DFT results

At the optB86b-vdW on r2SCAN geometries level, Y on Nb's site in NbSi2 [P6222] (rich limits set by the pure elements or spontaneous vacancies, ignoring other compounds) (remark: not checked against measurements) shows a defect formation energy of dissolved Y, Nb-rich chemical potentials, bulk Y reference of 1.47 eV and a defect formation energy of dissolved Y, Si-rich chemical potentials, bulk Y reference of -0.13 eV. According to PBEsol on r2SCAN geometries, Ga at the C position (Ga<sub>C</sub>) in TiC [No. 225] (chemical potentials bounded by the elemental phases or spontaneous vacancy formation, competing compounds not considered) (remark: not checked against measurements) has a defect formation energy of dissolved Ga, Ti-rich chemical potentials, bulk Ga reference of 2.80 eV and a defect formation energy of dissolved Ga, C-rich chemical potentials, bulk Ga reference of 3.47 eV. According to DD-PBE0 on r2SCAN geometries, Rh_i in amorphous HfAl<sub>2</sub>O<sub>5</sub> (q = 0, average of the lowest-energy sites of the cells) (remark: not checked against measurements; a learned potential made the glass; the glass settled further in some cells) has a solution energy (atomic Rh reference) of -1.91 eV. According to DFT-r2SCAN, Os at the Zr position (Os<sub>Zr</sub>) in ZrN [No. 225] (remark: not checked against measurements) has a solution energy of Os relative to bulk Os and bulk Zr of 6.04 eV. According to optB86b-vdW on r2SCAN geometries, Mo at the Si position (Mo<sub>Si</sub>) in IrSi [No. 62] (remark: not checked against measurements) has a solution energy of Mo relative to bulk Mo and bulk Si of 2.34 eV. At the DFT-r2SCAN level, an O interstitial defect (O<sub>i</sub>) in V<sub>2</sub>N [No. 162] (energetically preferred site, O with 6 V and 2 N neighbors, H<sub>2</sub>O as the O source, H<sub>2</sub> released) (remark: not checked against measurements) shows a solution energy E<sub>sol</sub> excluding zero-point energy of 0.10 eV and a zero-point-corrected energy of solution ΔE<sub>sol</sub> of -0.10 eV. According to DD-PBE0 on r2SCAN geometries, Ni_i in amorphous GeSe (defect charge +2, E<sub>F</sub> at mid-gap, mean over cells (lowest-energy site in each)) (remark: not checked against measurements; a learned potential made the glass) has a solution energy (atomic Ni reference) of -4.02 eV. At the r2SCAN+rVV10 level, one H2 molecule in a-La<sub>2</sub>Si<sub>2</sub>O<sub>7</sub> (min.-energy site, 1 cell, d(center–nearest atom) = 2.95 Å in pristine glass, min. contact d(H···O) = 2.68 Å) (remark: not checked against measurements; a learned potential made the glass) shows a binding energy of the dissolved species in the host (free gas as zero, negative if bound) of -0.24 eV and an E<sub>sol</sub>(with ZPE) − E<sub>sol</sub>(without ZPE) of 0.09 eV. At the PBE0-D3(BJ) on r2SCAN+rVV10 geometries level, one triplet O2 molecule in a-ZrSiO<sub>4</sub> (lowest-energy solute site in one amorphous cell, centred 2.52 Å from the nearest atom of the solute-free host, minimum solute–host separation r(O–O) = 2.63 Å) (remark: not checked against measurements; a learned potential made the glass; bonds of the glass change; the search can miss sites where the gas takes an electron or reacts) shows a binding energy of the dissolved species in the host (free gas as zero, negative if bound) of 0.18 eV. According to optB86b-vdW on r2SCAN geometries, Sb at the B position (Sb<sub>B</sub>) in ZrB<sub>2</sub> [No. 191] (remark: not checked against measurements; may not be converged with the cell's size) has a solution energy of Sb relative to bulk Sb and bulk B of 7.44 eV. According to HSE06 on r2SCAN geometries, an extra Ir atom in amorphous La2Hf2O7 (charge 0, mean over cells' lowest sites) (remark: not checked against measurements; a learned potential made the glass) has a solution energy (atomic Ir reference) of -3.30 eV. At the optB86b-vdW on r2SCAN geometries level, Pd on a lattice site (Pd<sub>Os</sub>) in Os [No. 194] (remark: not checked against measurements) shows a heat of solution of Pd from bulk palladium of 0.92 eV. At the PBEsol on r2SCAN geometries level, Be at the Si position (Be<sub>Si</sub>) in NiSi<sub>2</sub> [No. 225] (remark: not checked against measurements) shows a solution energy of Be relative to bulk Be and bulk Si of -0.42 eV. According to rev-vdW-DF2 on r2SCAN+rVV10 geometries, one NH3 molecule in a-GeO<sub>2</sub> (min.-energy site, 1 cell, d(center–nearest atom) = 2.58 Å in pristine glass, min. contact d(N···Ge) = 2.02 Å) (remark: not checked against measurements; a learned potential made the glass) has a binding energy of the dissolved species in the host (free gas as zero, negative if bound) of -1.77 eV. At the DFT-r2SCAN level, the bound S–vacancy pair, with the vacancy on the Al site, in Al<sub>3</sub>Ru<sub>2</sub> [No. 139] (lowest-energy Al site, S coordinated by 4 Ru and 5 Al, vacancy formation energy included, S referenced to S<sub>2</sub> gas and Al to the pure element) (remark: not checked against measurements) shows a solution energy E<sub>sol</sub> excluding zero-point energy of 0.25 eV and a zero-point-corrected energy of solution ΔE<sub>sol</sub> of 0.29 eV. At the DFT-r2SCAN level, Pd on C's site in HfC [Fm-3m] (rich limits set by the pure elements or spontaneous vacancies, ignoring other compounds) (remark: not checked against measurements) shows a defect formation energy of dissolved Pd, Hf-rich chemical potentials, bulk Pd reference of 2.65 eV and a defect formation energy of dissolved Pd, C-rich chemical potentials, bulk Pd reference of 4.09 eV. At the PBEsol on r2SCAN geometries level, Fe at the Si position (Fe<sub>Si</sub>) in CoSi<sub>2</sub> [No. 225] (remark: not checked against measurements) shows a solution energy of Fe relative to bulk Fe and bulk Si of 1.10 eV. According to DFT-r2SCAN, the bound C–vacancy pair, with the vacancy on the Ti site, in TiRu [No. 221] (C coordinated by 4 Ru and 1 Ti, vacancy formation energy included, C from CH<sub>4</sub> releasing H<sub>2</sub>, removed Ti referenced to elemental Ti) (remark: not checked against measurements) has a solution energy E<sub>sol</sub> excluding zero-point energy of 6.28 eV and a zero-point-corrected energy of solution ΔE<sub>sol</sub> of 5.68 eV. At the DFT-r2SCAN level, the bound P–vacancy pair, with the vacancy on the W site, in WSi<sub>2</sub> [No. 139] (P coordinated by 7 Si and 1 W, vacancy formation energy included, P from PH<sub>3</sub> releasing H<sub>2</sub>, removed W referenced to elemental W) (remark: not checked against measurements; vacancy energies converge slowly with the cell's size in this crystal) shows a solution energy E<sub>sol</sub> excluding zero-point energy of 5.45 eV and a zero-point-corrected energy of solution ΔE<sub>sol</sub> of 5.26 eV. According to PBEsol on rescaled r2SCAN geometries, the bound B–vacancy pair, with the vacancy on the Al site, in AlTi<sub>2</sub>N [No. 194] (B coordinated by 6 Al and 6 Ti, vacancy formation energy included, B referenced to α-rhombohedral boron and removed Al to elemental Al) (remark: not checked against measurements) has a solution energy E<sub>sol</sub> excluding zero-point energy of 2.23 eV. According to PBE0-D3(BJ) on r2SCAN+rVV10 geometries, one Kr atom in a-LaAlO<sub>3</sub> (min.-energy site, 1 cell, d(center–nearest atom) = 1.92 Å in pristine glass, min. contact d(Kr···O) = 2.87 Å) (remark: not checked against measurements; a learned potential made the glass; bonds of the glass change) has a binding energy of the dissolved species in the host (free gas as zero, negative if bound) of 0.95 eV. According to DFT-r2SCAN, Ir_i in amorphous SrTiO<sub>3</sub> (defect charge +2, E<sub>F</sub> at mid-gap, mean over cells (lowest-energy site in each)) (remark: not checked against measurements; a learned potential made the glass) has a heat of solution relative to bulk Ir of 2.36 eV and a solution energy (atomic Ir reference) of -4.75 eV. According to r2SCAN+rVV10 on rescaled r2SCAN geometries, the bound I–vacancy pair, with the vacancy on the Ti site, in TiSi<sub>2</sub> [No. 70] (I with 4 Ti and 10 Si neighbors, one Si leaving its site to form the antisite Si_Ti, incl. vacancy formation, μ_I from HI consumed and H<sub>2</sub> released, μ_Ti from pure Ti) (remark: not checked against measurements) has a solution energy E<sub>sol</sub> excluding zero-point energy of 6.45 eV and an energy of dissolution (r2SCAN ZPVE included) of 6.47 eV. At the RPBE on r2SCAN geometries level, Pt at the Si position (Pt<sub>Si</sub>) in TiSi [No. 62] (chemical potentials bounded by the elemental phases or spontaneous vacancy formation, competing compounds not considered) (remark: not checked against measurements) shows a defect formation energy of dissolved Pt, Ti-rich chemical potentials, bulk Pt reference of -1.14 eV and a defect formation energy of dissolved Pt, Si-rich chemical potentials, bulk Pt reference of 0.34 eV.